First-principles data

| compound | symmetry | case | method | remark | cleaving energy [J/m²] |
|---|---|---|---|---|---|
| CdI2-type titanium ditelluride | - | 2D sheet, 3 layers thick | PBE+D3(BJ) | - | 0.7 |
| manganese phosphorus triselenide | R-3 | 2D sheet, layer count 1 | DFT-LDA | not the ground state | 0.2 |
| zinc chloride | R-3m | 2D sheet, 4 layers thick | PBE+D3(BJ) | - | 0.2 |
| PbSb2Te4 | R-3m | 2D sheet, 2 layers thick | DFT-LDA | - | 0.3 |
| α-SnO | P4/nmm | sheet, 1 layer | DFT-LDA | - | 0.5 |
| AuBiAsCl | R3m | sheet, 4 layers | PBE+D3(BJ) | - | 0.6 |
| Sb2SeTe2 | R3m | 2D sheet, 2 layers thick | PET-OMAD-S+D3(BJ) (machine-learned potential) | - | 0.8 |
| boron nitride | P-6m2 | 2D sheet, 2 layers thick | rev-vdW-DF2 | - | 0.4 |
| S2Sb2SnTe2 | R3m | 2D sheet, 2 layers thick | optB88-vdW | - | 0.4 |
| SSb2Te2 | R3m | 2D sheet, 3 layers thick | PET-MAD-S 1.6+D3(BJ) (machine-learned potential) | - | 0.4 |
| diphosphorus triselenide | P21/c | 2D sheet, 2 layers thick | PBE+D3(BJ) | - | 0.4 |
| CdCl4Sn | C2/m | 2D sheet, layer count 1 | rev-vdW-DF2 | - | 0.2 |